Calculated properties

r2SCAN ΔSCF gives oxygen incorporated on the arsenic sublattice neighboring oxygen incorporated on the arsenic sublattice in GaAs (charge +2, atom: As with 4 Ga at 2.44 to 2.56 Å, 3.8 Å from the defect) (remark: such values missed their lab check; one k-point can split like atoms by about 0.3 eV) a ΔBE(As 3d) vs. defect-free bulk of 0.46 eV, an initial-state As 3d binding-energy shift with respect to the pristine crystal of 0.51 eV and a final-state term of the As 3d CLS (referenced to the defect-free bulk) of -0.05 eV.